{"formula": "rhombohedral PbNiBr6", "sg": "R-3", "xc": "optB88-vdW", "energy of formation [eV per atom]": -0.77}
{"formula": "tetragonal CoRh2ScB", "sg": "P4/mmm", "xc": "PBEsol", "energy of formation [eV per atom]": -0.64}
{"formula": "Y5NiS4", "sg": "I4/m", "xc": "r²SCAN", "energy of formation [eV per atom]": -1.92}
{"formula": "monoclinic InSbCl6", "sg": "C2/m", "xc": "PBEsol", "energy of formation [eV per atom]": -0.94}